First-principles data

Q: What does vdW-DF-cx give for trigonal LiSbTe2 (P-3m1, trigonal) (uniaxial strain ε = -2% along [0001])?
A: The lowest zone-center optical phonon frequency (negative if imaginary) is 63.19 cm^-1.

Q: What does PET-OMAD-S (machine-learned potential) give for a freestanding sheet of MoS2 (+1.5% uniaxial strain along the shortest lattice vector)?
A: The lowest zone-center optical phonon frequency (negative if imaginary) is 258.7 cm^-1.

Q: What does LDA give for zinc-blende CdO ((001) in-plane biaxial strain of +1.5%)?
A: The lowest zone-center optical phonon frequency (negative if imaginary) is 336.0 cm^-1.

Q: What does Stillinger-Weber (force field) give for tetragonal ordered Cd0.5Hg0.5Te (P-4m2, tetragonal) (external pressure of 3 GPa)?
A: The lowest zone-center optical phonon frequency (negative if imaginary) is 64.19 cm^-1.

Task: estimate the MACE-MPA-0 (machine-learned potential) result for MgNiO2 (R-3m).
Answer: lowest zone-center optical phonon frequency (negative if imaginary) 215.2 cm^-1

Task: estimate the r2SCAN result for AlN (uniaxial strain ε = +1.6% along [0001]).
Answer: lowest zone-center optical phonon frequency (negative if imaginary) 246.6 cm^-1

Task: estimate the MACE-MPA-0 (machine-learned potential) result for tetragonal Ti2ScKO6 (P4/mmm, tetragonal).
Answer: lowest zone-center optical phonon frequency (negative if imaginary) -269.4 cm^-1

Q: What does PET-OMat-S (machine-learned potential) give for trigonal CoMnTe2 (P-3m1, trigonal)?
A: The lowest zone-center optical phonon frequency (negative if imaginary) is 122.0 cm^-1.

Task: estimate the PBEsol result for PbSi4C5 (I-4).
Answer: lowest zone-center optical phonon frequency (negative if imaginary) 183.9 cm^-1, mean clamped-ion dielectric constant 8.634, directionally averaged long-wavelength refractive index 2.938 and optical birefringence (extraordinary minus ordinary) 0.020

Q: What does PET-MAD-S 1.6 (machine-learned potential) give for WTi3Si4 (Pmm2)?
A: The lowest zone-center optical phonon frequency (negative if imaginary) is 65.61 cm^-1.

Task: estimate the WC result for cubic Al3Ti.
Answer: lowest zone-center optical phonon frequency (negative if imaginary) 261.6 cm^-1

Task: estimate the PBE result for HfMoN2 (P-3m1).
Answer: lowest zone-center optical phonon frequency (negative if imaginary) 149.0 cm^-1